Zn(C2H5)2 on acac-precovered Rh(111) (1.9 acac/nm²), 1.57 nm² cell, acac: acetylacetonate by RPBE//rev-vdW-DF2 (remark: the same calculation in rev-vdW-DF2 missed its lab check on clean surfaces; an adsorbed state may be short-lived; only a state on top of the layer, and a chemisorbed one may have been missed; it may split as it lands) → adsorption energy (negative if bound) 0.34 eV
interstitial oxygen near the interface between SiO2 and Si(111), on the a-SiO2 side, 5.6 Å from interface 2, bonds to Si: 2 at charge 0, 2 at charge -2 by HISS (remark: one site in one model; a metastable level in HSE06; the defect moves or rebonds away from this site; the same calculation in HSE06 missed its lab check) → transition level above valence band of Si (0/-1) 0.41 eV
beta-Ga2O3, lithium-carbon pair (Li_i–C_O), charge -1, on the O site with 4 Ga at 1.87 to 2.07 Å, atom: Ga with 5 O at 1.92 to 2.20 Å, 1 C at 1.97 Å and 1 Li at 2.25 Å, 2.0 Å from the defect by HSE06 ΔSCF on r²SCAN geometries (remark: such values missed their lab check, which had only other elements) → core-level Ga 2p binding-energy shift (relative to the same site in the perfect crystal) -0.97 eV, core-level Ga 2p binding-energy shift (relative to the mean over Ga's sites in the perfect crystal) -1.01 eV
α-cristobalite SiO2(101) surface with 4.9 single silanols/nm², etch step (*O)3SiCl + HCl(g) + H2O(g) → (*O)2SiCl2 + *OH + H2O(g) (HCl breaking the Si-O back bond, with H2O as the proton's relay), A_cell = 1.63 nm² by RPBE//r²SCAN+rVV10 (remark: r2SCAN+rVV10 missed its lab check on barriers; a better way to the gas may need less; a higher saddle may lie on the way; a lower path may exist; a proton is already shared or passed in the adsorbed state) → overall barrier (largest rise from any state to a later one, desorption included) 2.40 eV
gas-phase ion-pair formation e⁻ + TiCl3(dmae) → TiCl2(dmae)⁺ + Cl⁻ + e⁻, dmae: 2-dimethylaminoethoxo by ωB97M-V//ωB97X-D3(BJ) (remark: not checked against measurements) → thermochemical threshold energy at 0 K 6.61 eV
tetragonal O4SiZr (I41/amd), nitrogen-nitrogen pair (N_O–N_O), charge -1, spin 1/2, about C1 symmetry, nucleus: Zr with 2 N at 2.04 to 2.26 Å and 6 O at 2.17 to 2.38 Å, 2.26 Å from the atom with the most spin by DD-PBE0 on HSE06 geometries (remark: this charge is never the stable one; the isotropic part is numerically unsure by about 3 MHz; the isotropic part lacks core polarization) → isotropic ⁹¹Zr hyperfine coupling a 8.98 MHz
ZrBr2* → ZrBr* + Br* on Si-terminated ZrSi2(021) (c < a < b) by harmonic transition-state theory on rev-vdW-DF2 (remark: this method missed its lab check on barriers) → log10 of the forward rate constant in s⁻¹ (200 °C) 4.9, log10 of the forward rate constant in s⁻¹ (300 °C) 6.2, log10 of the forward rate constant in s⁻¹ (400 °C) 7.2, log10 of the backward rate constant in s⁻¹ (300 °C, per site at unit coverages) 6.7
the product complex of the gas-phase reaction Hf(N(CH3)2)3Cp + SiH(NH2)3 → HfH(N(CH3)2)3 + Si(NH2)3(cyclo[CHCHCHCHCH]), singlet; second reactant: a molecular model of a hydride on nitride; surface modeled: silicon nitride by ωB97X-D3(BJ) → Si-C distance (bond that the reaction forms) 2.01 Å, Si-C Mayer bond order (bond that the reaction forms) 0.84